When the Ti-Nb-Cu compound TiNb₂Cu (space group P4/nmm) is calculated with r²SCAN, the resistivity at 300 K of a square wire 8 nm wide in r2SCAN is 42.6 μΩ cm. We ran r²SCAN on AgZn2GaO4 (space group I-42m) and found that its density is 6.12 g/cm³, its energy above competing phases is 81 meV/atom and its cohesive energy is 3.92 eV/atom. We ran r²SCAN on Ruddlesden–Popper BaLa₂In₂O₇ and found that its free path beyond which half of the heat is carried at 300 K by the Boltzmann equation in r2SCAN is 28.2 nm and its share of the heat-carrying phonons' scattering that is by four-phonon collisions at 300 K by the Boltzmann equation in r2SCAN is 7.8 %. When hafnium zirconium tantalum oxide (HfZrTa₂O₉) (space group Pm) is calculated with HSE, the volume is 14 Å³ per atom. We ran r²SCAN on the (10-11) surface plane of Pd-Ag compound PdAg (space group P6₃/mmc) and found that its work function is 4.7 eV. When cesium aluminum telluride (CsAlTe₂) (space group I4/mcm) is calculated with r2SCAN+rVV10, the bulk modulus is 21 GPa. When scandium titanium cobalt antimonide (ScTi₂Co₂Sb₃) (space group Pmn2₁) is calculated with HSE, the calculated band gap is 0.3 eV. We ran r2SCAN+D4 on AgInTeSe (space group I2₁2₁2₁) and found that its shear modulus is 13 GPa and its Young's modulus is 37 GPa. When FeGa2N3 (space group Pmn21) is calculated with r²SCAN, the bulk modulus is 188 GPa. We ran r2SCAN+rVV10 on the (2-1-12) surface plane of thallium indium phosphide (TlIn₅P₆) (space group P31m) (remark: may be polar) and found that its surface energy is 0.9 J/m². We ran r2SCAN+U on La₄Gd₄Cu₄ZrTiO₂₀ (space group P-1) and found that its lowest optical vibration at Γ is 50 cm⁻¹. We ran r²SCAN on Ge₃SiO₈ (space group P2₁/c) and found that its calculated band gap is 3.0 eV. When barium bismuth cadmium oxide (Ba₄Bi₃CdO₁₂) (space group R-3c) is calculated with r²SCAN, the formation energy is -2.0 eV per atom. When Sr₂ZrTi(BO₃)₄ (space group P-1) (gap: own, wavelength: 589, thickness: 500) is calculated with r2SCAN with independent particles and r2SCAN's gap, at long wavelengths, the long-wave refractive index by independent particles is 1.90 and the long-wave birefringence by independent particles is 0.108. When magnesium monosulfide (MgS) (space group P6₃/mmc) is calculated with r²SCAN, the calculated band gap is 3.6 eV. When titanium tungsten oxide (TiWO₅) (space group P-1) is calculated with r2SCANh, the calculated band gap is 3.5 eV. We ran full matrix elements in PBEsol, on HSE06's bands on WMoTe₂Se₂ (space group P-6m2) (carriers: holes) and found that its hole mobility from full matrix elements is 150 cm²/(V s). When the Li-Mg-Ga compound LiMgGa₂ (space group P4₂/mnm) is calculated with r²SCAN, the volume is 18 Å³ per atom. We ran r²SCAN on MgBeSiO₄ (space group P2₁/c) (no spin) and found that its volume is 10 Å³ per atom. When aluminium diboride (AlB₂) (space group I4₁/amd) is calculated with r²SCAN, the density is 3.24 g/cm³, the energy above competing phases is 168 meV/atom, the cohesive energy is 5.22 eV/atom and the states at Fermi level is 0.14 per eV per atom. Experiment gives AlB2 (hexagonal, P6/mmm) a density of 3.1 g/cm³. We ran r²SCAN on cubic perovskite SrNbO3 (space group Pm-3m) and found that its contrast of the reflectance between polarisations at 633 nm is 0 points. When delafossite CuInO2 (space group R-3m) (temperature: 300, grain: 50) is calculated with HSE, the lattice thermal conductivity along c at 300 K by the Boltzmann equation in HSE06 is 42.03 W/(m K) and the share of the lattice thermal conductivity in HSE06 at 300 K that is left in grains of 50 nm is 32 %. When the Ca-Mg-Ni-Pt compound Ca₈Mg₂NiPt (space group P422) is calculated with r²SCAN, the bulk modulus is 30 GPa. When silver magnesium aluminum selenide (AgMg₂AlSe₄) (space group I-42m) is calculated with r2SCAN+rVV10, the density is 4.12 g/cm³, the energy above competing phases is 10 meV/atom and the cohesive energy is 3.75 eV/atom.